HSE06 run on substitutional Ni on the Mo site with an adjacent H adatom in freestanding single-layer 2H-MoS2 (remark: such sites, shapes and spins missed their lab check) finished: minimum Ni–S distance for defect charge 0 = 2.20 Å, Bader charge on Ni (q = 0) = 0.52 e, minimum H–S distance for defect charge 0 = 1.35 Å, H height above the top atomic layer in charge state 0 = 1.15 Å, Bader charge on H (q = 0) = 0.01 e, M_tot (spin only, q = -1) = 0.0 μB
HSE06 run on an adatom of Ni on free-standing monolayer GeS (puckered) (remark: the same atoms are lower as another defect; such sites, shapes and spins missed their lab check) finished: minimum Ni–S distance for defect charge -2 = 2.15 Å, Bader charge on Ni (q = -2) = -0.26 e